Simulation summary

crystal	space group	theory	result
Sr$_{3}$GdCoO$_{6}$	R$\bar{3}$c, #167	r2SCAN+U shifted to the HSE06 gap	long-wavelength refractive index 2.00; high-frequency dielectric constant 4.01; n at 589 nm 2.05; zero-frequency electronic birefringence Δn(0) 0.092; birefringence Δn at 589 nm 0.103; V-number 28
Rb$_{2}$LiYbCl$_{6}$	Fm$\bar{3}$m, #225	r2SCAN+rVV10 shifted to the HSE06 gap	long-wavelength refractive index 1.64; high-frequency dielectric constant 2.71; n at 589 nm 1.67; V-number 33; direct absorption edge (α = 1 μm⁻¹) 3.57 eV; calculated absorption onset energy minus bandgap 0.03 eV
K$_{2}$YbMgP$_{2}$	P$\bar{4}$m2, #115	r2SCAN+rVV10 shifted to the HSE06 gap	long-wavelength refractive index 2.49; high-frequency dielectric constant 6.22; n at 589 nm 2.78; zero-frequency electronic birefringence Δn(0) 0.144; birefringence Δn at 589 nm 0.165; direct absorption edge (α = 1 μm⁻¹) 1.63 eV
BiIBr$_{4}$	C2/c, #15	r2SCAN+rVV10 shifted to the HSE06 gap	long-wavelength refractive index 2.24; high-frequency dielectric constant 5.01; n at 589 nm 2.40; zero-frequency electronic birefringence Δn(0) 0.505; birefringence Δn at 589 nm 0.640; V-number 9.5